crystal; symmetry; system; method; remark; result
amorphous GeS2; -; one H2O molecule, at one cell's lowest site, centred 2.44 Å from the nearest atom of the undisturbed glass, closest contact O to Ge 1.91 Å; rev-vdW-DF2 on r2SCAN+rVV10 geometries; "not checked against measurements; a learned potential made the glass; bonds of the glass change"; gas insertion energy E_ins (w.r.t. the free gas, negative for binding) -0.47 eV
molybdenum phosphide; P-6m2, #187; Ni dopant on a Mo site; PBEsol on r2SCAN geometries; not checked against measurements; dissolution energy of Ni with elemental bulk Ni and Mo as reference states 1.58 eV
rhodium aluminide; Pm-3m, #221; S at a vacancy trap on the Al sublattice, S next to 8 Rh and 5 Al, including the vacancy's formation, S taken from S2 gas, removed Al referred to the pure element; RPBE on rescaled r2SCAN geometries; not checked against measurements; "solution energy without ZPE correction 3.36 eV; energy of solution corrected for zero-point vibrations using r2SCAN frequencies 3.38 eV"
amorphous Ga2O3; -; one Ar atom, at one cell's lowest site, centred 1.28 Å from the nearest atom of the undisturbed glass, closest contact Ar to O 2.69 Å; r2SCAN+rVV10; "not checked against measurements; a learned potential made the glass; bonds of the glass change"; "gas insertion energy E_ins (w.r.t. the free gas, negative for binding) 0.77 eV; ΔZPE of dissolution 0.03 eV"
tantalum hemicarbide; P-3m1, #164; interstitial Ru atom; RPBE on r2SCAN geometries; not checked against measurements; Ru defect formation energy (reference: elemental bulk Ru) 5.65 eV
IrAl; Pm-3m, #221; Co dopant on an Ir site; optB86b-vdW on r2SCAN geometries; "not checked against measurements; may not be converged with the cell's size"; dissolution energy of Co with elemental bulk Co and Ir as reference states 0.49 eV
tantalum nitride; P-6m2, #187; Mn dopant on a N site, rich limits set by the pure elements or spontaneous vacancies, ignoring other compounds; RPBE on r2SCAN geometries; not checked against measurements; "Mn impurity formation energy in the Ta-rich limit, referenced to bulk Mn 5.21 eV; Mn impurity formation energy in the N-rich limit, referenced to bulk Mn 7.10 eV"
RuO2; P42/mnm; Ar trapped at a vacancy of O, Ar next to 3 Ru and 9 O, including the vacancy's formation, Ar taken from Ar gas, removed O referred to the pure element; RPBE on rescaled r2SCAN geometries; "not checked against measurements; run without spin, though r2SCAN would give the crystal moments"; "solution energy without ZPE correction 6.92 eV; energy of solution corrected for zero-point vibrations using r2SCAN frequencies 6.97 eV"
titanium silicon carbide; P6_3/mmc, #194; Fe dopant on a Ti site, the lowest of the inequivalent sites; r2SCAN; not checked against measurements; dissolution energy of Fe with elemental bulk Fe and Ti as reference states 2.67 eV
niobium disilicide; P6_222, #180; Hf dopant on a Si site; RPBE on r2SCAN geometries; not checked against measurements; dissolution energy of Hf with elemental bulk Hf and Si as reference states 1.67 eV
TiTaN2; I4_1/amd, #141; Cr dopant on a Ta site, an ordered alloy; PBEsol on r2SCAN geometries; not checked against measurements; dissolution energy of Cr with elemental bulk Cr and Ta as reference states 1.55 eV
titanium monosilicide; Pnma, #62; Au dopant on a Si site, rich limits set by the pure elements or spontaneous vacancies, ignoring other compounds; PBEsol on r2SCAN geometries; not checked against measurements; "Au impurity formation energy in the Ti-rich limit, referenced to bulk Au -0.09 eV; Au impurity formation energy in the Si-rich limit, referenced to bulk Au 1.62 eV"